DFT results

non-crystalline InGaZnO4 formed by cooling at 3 kelvin per picosecond, Zn atom (bonded to 4 O; 3.35 Å from the defect) at an O vacancy (charge 0; the missing O was bonded to 2 In and 1 Zn; nearest metals In at 1.8 Å, In at 1.9 Å, Zn at 2.0 Å, Ga at 3.0 Å and Zn at 3.4 Å) by HSE06 on r²SCAN geometries (remark: such values missed their lab check; a learned potential made the glass) -> ⁶⁷Zn quadrupole coupling C_Q (eQV_zz/h) 28.7 MHz